| crystal | space group | case | method | result |
|---|---|---|---|---|
| La2GeCl2 | P-3m1 | temperature: 900, bands: hse06, carriers: electrons, doping: 19 | AMSET without the carriers' screening of phonons (r²SCAN's bands fitted to HSE06's, with spin-orbit coupling) | mobility of electrons at 900 K by AMSET 15 cm²/(V s); mobility of electrons at 900 K by AMSET along the second-best axis 18 cm²/(V s); share of polar phonons in the pure crystal's scattering of electrons at 900 K 97 %; rate at which polar phonons scatter electrons in the pure crystal at 900 K 273.9 per ps; mobility with 10¹⁹ electrons per cm³ at 900 K by AMSET 14 cm²/(V s); conductivity with 10¹⁹ electrons per cm³ at 900 K by AMSET 24 S/cm |
| ε-In2S3 | - | - | AMSET without the carriers' screening of phonons (r²SCAN's bands fitted to HSE06's, with spin-orbit coupling) | mobility of electrons at 900 K by AMSET 89 cm²/(V s); peak power factor with electrons at 900 K by AMSET 4.2 μW/(cm K²); Seebeck coefficient with 10¹⁹ electrons per cm³ at 900 K by AMSET -177 μV/K; peak figure of merit with electrons at 900 K for an assumed lattice 0.29; mobility of electrons at 900 K by AMSET along the second-best axis 89 cm²/(V s); rate at which polar phonons scatter electrons in the pure crystal at 900 K 144.1 per ps |
| orthorhombic InAc3S6 | Cmc2_1 | - | AMSET without the carriers' screening of phonons (r²SCAN's bands fitted to HSE06's, with spin-orbit coupling) | mobility of electrons at 900 K by AMSET 1 cm²/(V s); peak power factor with electrons at 900 K by AMSET 2.5 μW/(cm K²); Seebeck coefficient with 10¹⁹ electrons per cm³ at 900 K by AMSET -518 μV/K; peak figure of merit with electrons at 900 K for an assumed lattice 0.21; mobility of electrons at 900 K by AMSET along the second-best axis 1 cm²/(V s); rate at which polar phonons scatter electrons in the pure crystal at 900 K 781.3 per ps |
| orthorhombic Hg2MgSe3 | Imm2 | temperature: 900, bands: hse06, carriers: electrons, doping: 19 | AMSET without the carriers' screening of phonons (r²SCAN's bands fitted to HSE06's, with spin-orbit coupling) | mobility of electrons at 900 K by AMSET 90 cm²/(V s); mobility of electrons at 900 K by AMSET along the second-best axis 85 cm²/(V s); share of polar phonons in the pure crystal's scattering of electrons at 900 K 97 %; rate at which polar phonons scatter electrons in the pure crystal at 900 K 156.7 per ps; mobility with 10¹⁹ electrons per cm³ at 900 K by AMSET 77 cm²/(V s); conductivity with 10¹⁹ electrons per cm³ at 900 K by AMSET 123 S/cm |
| triclinic Cu2Mg3As4O16 | P1 | - | AMSET without the carriers' screening of phonons (r²SCAN's bands fitted to HSE06's, with spin-orbit coupling) | mobility of electrons at 900 K by AMSET 0.0 cm²/(V s); peak power factor with electrons at 900 K by AMSET 0.5 μW/(cm K²); Seebeck coefficient with 10¹⁹ electrons per cm³ at 900 K by AMSET -594 μV/K; peak figure of merit with electrons at 900 K for an assumed lattice 0.04; mobility of electrons at 900 K by AMSET along the second-best axis 0.0 cm²/(V s); rate at which polar phonons scatter electrons in the pure crystal at 900 K 1059.1 per ps |
| monoclinic ZnMg4Se5 | P2_1 | temperature: 900, bands: hse06, carriers: electrons, doping: 19 | AMSET without the carriers' screening of phonons (r²SCAN's bands fitted to HSE06's, with spin-orbit coupling) | mobility of electrons at 900 K by AMSET 40 cm²/(V s); mobility of electrons at 900 K by AMSET along the second-best axis 41 cm²/(V s); share of polar phonons in the pure crystal's scattering of electrons at 900 K 96 %; rate at which polar phonons scatter electrons in the pure crystal at 900 K 191.3 per ps; mobility with 10¹⁹ electrons per cm³ at 900 K by AMSET 34 cm²/(V s); conductivity with 10¹⁹ electrons per cm³ at 900 K by AMSET 55 S/cm |
| orthorhombic Zn3HgSe4 | Pmn2_1 | - | AMSET without the carriers' screening of phonons (r²SCAN's bands fitted to HSE06's, with spin-orbit coupling) | mobility of electrons at 900 K by AMSET 90 cm²/(V s); peak power factor with electrons at 900 K by AMSET 4.4 μW/(cm K²); Seebeck coefficient with 10¹⁹ electrons per cm³ at 900 K by AMSET -185 μV/K; peak figure of merit with electrons at 900 K for an assumed lattice 0.31; mobility of electrons at 900 K by AMSET along the second-best axis 88 cm²/(V s); rate at which polar phonons scatter electrons in the pure crystal at 900 K 129.3 per ps |
| monoclinic MoK2O4 | C2/m | - | AMSET without the carriers' screening of phonons (r²SCAN's bands fitted to HSE06's, with spin-orbit coupling) | mobility of electrons at 900 K by AMSET 0.0 cm²/(V s); peak power factor with electrons at 900 K by AMSET 0.3 μW/(cm K²); Seebeck coefficient with 10¹⁹ electrons per cm³ at 900 K by AMSET -568 μV/K; peak figure of merit with electrons at 900 K for an assumed lattice 0.02; mobility of electrons at 900 K by AMSET along the second-best axis 0.0 cm²/(V s); rate at which polar phonons scatter electrons in the pure crystal at 900 K 3105.6 per ps |
| Mg3ZnO4 | Pm-3m | - | AMSET without the carriers' screening of phonons (r²SCAN's bands fitted to HSE06's, with spin-orbit coupling) | mobility of electrons at 900 K by AMSET 15 cm²/(V s); peak power factor with electrons at 900 K by AMSET 2.2 μW/(cm K²); Seebeck coefficient with 10¹⁹ electrons per cm³ at 900 K by AMSET -260 μV/K; peak figure of merit with electrons at 900 K for an assumed lattice 0.16; mobility of electrons at 900 K by AMSET along the second-best axis 15 cm²/(V s); rate at which polar phonons scatter electrons in the pure crystal at 900 K 350.2 per ps |
| CaV2O6 | Pbcn | - | AMSET without the carriers' screening of phonons (r²SCAN's bands fitted to HSE06's, with spin-orbit coupling) | mobility of electrons at 900 K by AMSET 0.0 cm²/(V s); peak power factor with electrons at 900 K by AMSET 1.5 μW/(cm K²); Seebeck coefficient with 10¹⁹ electrons per cm³ at 900 K by AMSET -596 μV/K; peak figure of merit with electrons at 900 K for an assumed lattice 0.13; mobility of electrons at 900 K by AMSET along the second-best axis 0.0 cm²/(V s); rate at which polar phonons scatter electrons in the pure crystal at 900 K 942.0 per ps |
| MgZnTeSe | Pca21 | temperature: 900, bands: hse06, carriers: electrons, doping: 19 | AMSET without the carriers' screening of phonons (r²SCAN's bands fitted to HSE06's, with spin-orbit coupling) | mobility of electrons at 900 K by AMSET 70 cm²/(V s); mobility of electrons at 900 K by AMSET along the second-best axis 68 cm²/(V s); share of polar phonons in the pure crystal's scattering of electrons at 900 K 95 %; rate at which polar phonons scatter electrons in the pure crystal at 900 K 127.0 per ps; mobility with 10¹⁹ electrons per cm³ at 900 K by AMSET 57 cm²/(V s); conductivity with 10¹⁹ electrons per cm³ at 900 K by AMSET 91 S/cm |